Within r2SCAN+rVV10, Sr2CaSe3 [P-3m1] is found to have a volume per atom of 28.8 Å^3/atom.
K2BrCl8 [P-1] was studied in HSE06 hybrid DFT, where its largest absolute integrated magnetization in any Br atomic sphere equals 0.24 Bohr magnetons and its largest absolute integrated magnetization in any Cl atomic sphere equals 0.16 Bohr magnetons.
NbTaB3 [No. 63] was studied in r2SCAN meta-GGA, where its Vzz at the Ta nucleus equals 4.77 ×10²¹ V/m², its tantalum electric field gradient (EFG) asymmetry parameter equals 0.91, its absolute value of eQV_zz/h at the tantalum nucleus equals 366 MHz, its frequency of the uppermost Ta NQR line equals 71.5 MHz, its Vzz at the Nb nucleus equals 4.53 ×10²¹ V/m² and its niobium electric field gradient (EFG) asymmetry parameter equals 0.34.
Within r2SCAN meta-GGA, AlZnCuRu [No. 47] is found to have a Fermi-level density of states of 0.31 per eV per atom.
NiY2P2 [No. 194] was studied in r2SCAN meta-GGA, where its mean Bader effective charge QB of Y equals 1.80 e, its mean Bader effective charge QB of Ni equals -0.39 e and its mean Bader effective charge QB of P equals -1.61 e.
Y5Co2Cu [I4/mcm] was studied in r2SCAN meta-GGA, where its volume per atom equals 23.5 Å^3/atom.
Within r2SCAN meta-GGA, KAgP2O6 [P21/c] is found to have a hole eff. mass (24° from [101]) of 9.1 mₑ and a hole effective mass along [010] of 12 mₑ.
Mo3Mg4O12 [No. 62] was studied in r2SCAN+U, where its ratio of bulk modulus to shear modulus equals 1.89, its vl equals 6.41 km s⁻¹, its transverse wave speed cT equals 3.57 km s⁻¹, its Debye sound velocity vD equals 3.98 km s⁻¹, its Debye temperature TD equals 514 K and its κL,min equals 1.4 W/(m·K).
Zr3PdAu2Al3 [P-62m] was studied in r2SCAN meta-GGA, where its reflectance (λ = 450 nm) equals 56 %, its reflectance (λ = 550 nm) equals 50 %, its reflectance (λ = 633 nm) equals 52 % and its reflectance (λ = 650 nm) equals 52 %.
Within r2SCAN meta-GGA, CrV2Ge [No. 131] is found to have a mean Bader effective charge QB of V of 0.55 e, a mean Bader effective charge QB of Cr of 0.17 e and a mean Bader effective charge QB of Ge of -1.27 e.
Sc4CuGaO [Cmcm] was studied in r2SCAN meta-GGA, where its mean Sc Bader volume equals 12.3 Å3, its mean Cu Bader volume equals 30.2 Å3, its mean Ga Bader volume equals 32.7 Å3 and its mean O Bader volume equals 11.9 Å3.
SnNbHfC [No. 186] was studied in r2SCAN meta-GGA, where its Vzz at the Hf nucleus equals 10.9 ×10²¹ V/m², its hafnium electric field gradient (EFG) asymmetry parameter equals 0.00, its absolute value of eQV_zz/h at the hafnium nucleus equals 885 MHz, its frequency of the uppermost Hf NQR line equals 190 MHz, its Vzz at the Nb nucleus equals 0.98 ×10²¹ V/m² and its niobium electric field gradient (EFG) asymmetry parameter equals 0.00.
PdFe4V [No. 216] was studied in r2SCAN meta-GGA, where its Fermi-level density of states equals 0.53 per eV per atom.
AgCuPd [No. 12] was studied in r2SCAN meta-GGA, where its ε2 at 0.5 eV excluding the intraband (Drude) term equals 25, its ε2 at 0.75 eV excluding the intraband (Drude) term equals 12, its ε2 at 1 eV excluding the intraband (Drude) term equals 12, its ε2 at 1.25 eV excluding the intraband (Drude) term equals 16, its ε2 at 1.5 eV excluding the intraband (Drude) term equals 17 and its ε2 at 2 eV excluding the intraband (Drude) term equals 13.
SrCu2O3 [Cmmm] was studied in r2SCAN meta-GGA, where its m*_DOS (electrons) equals 6.2 mₑ, its conduction band effective density of states Nc at 300 K equals 3.8e+20 per cm³, its separation between the lowest conduction band and the next one of the same spin equals 0.50 eV, its mh equals 1.3 mₑ, its density of states effective mass of holes equals 5.5 mₑ and its effective density of states in the valence band at 300 K equals 3.2e+20 per cm³.
Within r2SCAN meta-GGA, AgCrZrS4 [P2/m] is found to have a 4d orbital population per Ag atom (occupied states) of 9.8, an occupied Ag 4d band center relative to the valence band maximum of -3.34 eV, a 3d orbital population per Cr atom (occupied states) of 4.7, an occupied Cr 3d band center relative to the valence band maximum of -2.36 eV, a 4d orbital population per Zr atom (occupied states) of 2.6 and a 3p orbital population per S atom (occupied states) of 4.7.